DFT results

[ωB97M-V/SMD//B3LYP-D4] first intermediate (INT1) of the OH⁻-induced Si-Si bond cleavage in SiH(SiH3)2-SiH3 (silicon cluster model) in water, no further explicit waters, etchant at 1 mol/L, associative path; at this point: adduct: WBI of the Si–Si bond to the leaving group = 0.44, intrinsic atomic orbital (IAO) charge on the Si center = 0.55 e, IAO partial charge of the leaving silicon atom = -0.05 e, bond order (Wiberg) of the new Si–O linkage = 0.54
[ωB97M-V/SMD//B3LYP-D4] second transition state in the aqueous cleavage of the Si-Si bond of Si(NH2)3-SiH3 (a cluster model of silicon-rich nitride) by water, 3 further explicit waters, in pure water, associative path; at this point: Si-Si breaks: WBI of the Si–Si bond to the leaving group = 0.17, intrinsic atomic orbital (IAO) charge on the Si center = 1.77 e, IAO partial charge of the leaving silicon atom = -0.28 e
[ωB97M-V/SMD//B3LYP-D4] second transition state of HF2⁻-induced Si-Si bond cleavage in the Si cluster model Si(SiH3)(OH)2-SiH3 in aqueous solution, 1 further explicit water, etchant at 1 mol/L, associative path; at this point: Si-Si breaks: WBI of the Si–Si bond to the leaving group = 0.20, intrinsic atomic orbital (IAO) charge on the Si center = 1.52 e, IAO partial charge of the leaving silicon atom = -0.23 e
[ωB97M-V/SMD//B3LYP-D4] first intermediate (INT1) of the NH2O⁻-induced Si-Si bond cleavage in SiH(SiH3)F-SiH3 (silicon cluster model) in water, 3 further explicit waters, etchant at 1 mol/L, associative path; at this point: adduct: WBI of the Si–Si bond to the leaving group = 0.93, intrinsic atomic orbital (IAO) charge on the Si center = 0.77 e, IAO partial charge of the leaving silicon atom = 0.33 e, bond order (Wiberg) of the new Si–O linkage = 0.47
[ωB97M-V/SMD//B3LYP-D4] the first intermediate in the aqueous cleavage of the Si-Si bond of SiH3-SiH3 (a cluster model of silicon) by F⁻, 6 further explicit waters, etchant at 1 mol/L, associative path; at this point: adduct: WBI of the Si–Si bond to the leaving group = 0.97, intrinsic atomic orbital (IAO) charge on the Si center = 0.56 e, IAO partial charge of the leaving silicon atom = 0.33 e, bond order (Wiberg) of the new Si–F linkage = 0.25
[ωB97M-V/SMD//B3LYP-D4] intermediate in the aqueous oxidation of the Si-Si bond of SiF2-Si on an edge of a ten-atom cage cut from silicon and capped with H, as on a (100) face (a cluster model of silicon) by H2O2 with F⁻, 3 further explicit waters, etchant at 1 mol/L, its parts already together, multistep oxidation; at this point: adduct: WBI of the Si–Si bond to the leaving group = 0.90, intrinsic atomic orbital (IAO) charge on the Si center = 1.24 e, IAO partial charge of the leaving silicon atom = -0.04 e
[ωB97M-V/SMD//B3LYP-D4] first saddle point on the aqueous pathway for Si-Si bond cleavage in Si(SiH3)F2-SiH3 (Si cluster model) by H₂O, 4 further explicit waters, in pure water, associative path; at this point: Si-O forms and H transfer: WBI of the Si–Si bond to the leaving group = 0.92, intrinsic atomic orbital (IAO) charge on the Si center = 1.17 e, IAO partial charge of the leaving silicon atom = 0.31 e, Wiberg bond index of the forming Si–O bond = 0.41
[ωB97M-V/SMD//B3LYP-D4] the intermediate in the aqueous oxidation of the Si-Si bond of Si(SiH3)2(OH)-SiH3 (a cluster model of silicon) by H2O2, 4 further explicit waters, etchant at 1 mol/L, multistep oxidation; at this point: adduct: WBI of the Si–Si bond to the leaving group = 0.89, intrinsic atomic orbital (IAO) charge on the Si center = 0.69 e, IAO partial charge of the leaving silicon atom = 0.30 e
[ωB97M-V/SMD//B3LYP-D4] first transition state in the aqueous cleavage of the Si-Si bond of SiH(SiH3)2-SiH3 (a cluster model of silicon) by HF, 1 further explicit water, etchant at 1 mol/L, associative path; at this point: Si-F forms and H transfer: WBI of the Si–Si bond to the leaving group = 0.95, intrinsic atomic orbital (IAO) charge on the Si center = 0.39 e, IAO partial charge of the leaving silicon atom = 0.36 e, Wiberg bond index of the forming Si–F bond = 0.29
[ωB97M-V/SMD//B3LYP-D4] first intermediate (INT1) of the HF2⁻-induced Si-Si bond cleavage in Si(OH)3-SiH(SiH3)2 (silicon cluster model) in water, 3 further explicit waters, etchant at 1 mol/L, associative path; at this point: adduct: WBI of the Si–Si bond to the leaving group = 0.84, intrinsic atomic orbital (IAO) charge on the Si center = 1.59 e, IAO partial charge of the leaving silicon atom = -0.10 e, bond order (Wiberg) of the new Si–F linkage = 0.45
[ωB97M-V/SMD//B3LYP-D4] first transition state in the aqueous oxidation of the Si-Si bond of SiF3-SiH3 (a cluster model of silicon) by peracetic acid with HF, 3 further explicit waters, etchant at 1 mol/L, its parts already together, multistep oxidation; at this point: Si-O forms and 3 H transfers: WBI of the Si–Si bond to the leaving group = 0.92, intrinsic atomic orbital (IAO) charge on the Si center = 1.64 e, IAO partial charge of the leaving silicon atom = 0.33 e, Wiberg bond index of the forming Si–O bond = 0.27
[ωB97M-V/SMD//B3LYP-D4] silicon cluster SiF3-SiH2F, first transition state of aqueous Si-Si bond oxidation by HO2⁻, 3 further explicit waters, etchant at 1 mol/L, multistep oxidation; at this point: Si-O forms and 2 H transfers: WBI of the Si–Si bond to the leaving group = 0.89, intrinsic atomic orbital (IAO) charge on the Si center = 1.63 e, IAO partial charge of the leaving silicon atom = 0.85 e, Wiberg bond index of the forming Si–O bond = 0.23
[ωB97M-V/SMD//B3LYP-D4] second transition state in the aqueous oxidation of the Si-Si bond of SiF3-SiF3 (a cluster model of silicon) by peracetic acid, 3 further explicit waters, etchant at 1 mol/L, multistep oxidation; at this point: Si-O forms: WBI of the Si–Si bond to the leaving group = 0.81, intrinsic atomic orbital (IAO) charge on the Si center = 1.58 e, IAO partial charge of the leaving silicon atom = 1.61 e
[ωB97M-V/SMD//B3LYP-D4] TS2 for the aqueous HO2⁻ oxidation of the Si-Si bond in the Si(SiH3)F2-SiH3 silicon cluster, 1 further explicit water, etchant at 1 mol/L, multistep oxidation; at this point: Si-O forms and Si-O breaks: WBI of the Si–Si bond to the leaving group = 0.93, intrinsic atomic orbital (IAO) charge on the Si center = 1.14 e, IAO partial charge of the leaving silicon atom = 0.38 e
[ωB97M-V/SMD//B3LYP-D4] first intermediate in the aqueous oxidation of the Si-Si bond of Si(OH)3-Si(SiH3)(GeH3)2 (a cluster model of SiGe) by peracetic acid, 3 further explicit waters, etchant at 1 mol/L, multistep oxidation; at this point: adduct: WBI of the Si–Si bond to the leaving group = 0.79, intrinsic atomic orbital (IAO) charge on the Si center = 1.55 e, IAO partial charge of the leaving silicon atom = -0.16 e
[ωB97M-V/SMD//B3LYP-D4] the intermediate in the aqueous oxidation of the Si-Si bond of SiF3-SiH3 (a cluster model of silicon) by H2O2 with HF, 3 further explicit waters, etchant at 1 mol/L, its parts already together, multistep oxidation; at this point: adduct: WBI of the Si–Si bond to the leaving group = 0.86, intrinsic atomic orbital (IAO) charge on the Si center = 1.65 e, IAO partial charge of the leaving silicon atom = 0.29 e, bond order (Wiberg) of the new Si–O linkage = 0.52
[ωB97M-V/SMD//B3LYP-D4] intermediate in the aqueous oxidation of the Si-Si bond of SiH2(OH)-SiH3 (a cluster model of silicon) by peracetic acid with HF, 3 further explicit waters, etchant at 1 mol/L, its parts already together, multistep oxidation; at this point: adduct: WBI of the Si–Si bond to the leaving group = 0.92, intrinsic atomic orbital (IAO) charge on the Si center = 0.90 e, IAO partial charge of the leaving silicon atom = 0.32 e
[ωB97M-V/SMD//B3LYP-D4] second intermediate in the aqueous oxidation of the Si-Si bond of Si(OH)3-SiH2PH2 (a cluster model of phosphorus-doped silicon) by peracetic acid, 3 further explicit waters, etchant at 1 mol/L, multistep oxidation; at this point: adduct: WBI of the Si–Si bond to the leaving group = 0.84, intrinsic atomic orbital (IAO) charge on the Si center = 1.52 e, IAO partial charge of the leaving silicon atom = 0.28 e
[ωB97M-V/SMD//B3LYP-D4] second transition state in the aqueous cleavage of the Si-Si bond of Si(OH)3-Si(SiH3)(GeH3)2 (a cluster model of SiGe) by water, 3 further explicit waters, in pure water, associative path; at this point: Si-Si breaks and H transfer: WBI of the Si–Si bond to the leaving group = 0.42, intrinsic atomic orbital (IAO) charge on the Si center = 1.77 e, IAO partial charge of the leaving silicon atom = -0.40 e
[ωB97M-V/SMD//B3LYP-D4] the second transition state in the aqueous oxidation of the Si-Si bond of Si(OH)3-SiH2PH2 (a cluster model of phosphorus-doped silicon) by HO2⁻, 3 further explicit waters, etchant at 1 mol/L, multistep oxidation; at this point: Si-O forms, Si-Si breaks, O-O breaks and H transfer: WBI of the Si–Si bond to the leaving group = 0.60, intrinsic atomic orbital (IAO) charge on the Si center = 1.62 e, IAO partial charge of the leaving silicon atom = 0.30 e
[ωB97M-V/SMD//B3LYP-D4] the second transition state in the aqueous cleavage of the Si-Si bond of SiH(OH)2-SiH3 (a cluster model of silicon) by HF2⁻ with NH4⁺, 3 further explicit waters, etchant at 1 mol/L, its parts already together, associative path; at this point: Si-Si breaks: WBI of the Si–Si bond to the leaving group = 0.27, intrinsic atomic orbital (IAO) charge on the Si center = 1.63 e, IAO partial charge of the leaving silicon atom = -0.23 e
[ωB97M-V/SMD//B3LYP-D4] second transition state in the aqueous cleavage of the Si-Si bond of SiF3-SiH2BH3⁻ (a cluster model of boron-doped silicon) by OH⁻, 3 further explicit waters, etchant at 1 mol/L, associative path; at this point: Si-Si breaks and H transfer (remark: continuum solvation is poor at so high a charge): WBI of the Si–Si bond to the leaving group = 0.19, intrinsic atomic orbital (IAO) charge on the Si center = 2.03 e, IAO partial charge of the leaving silicon atom = -0.18 e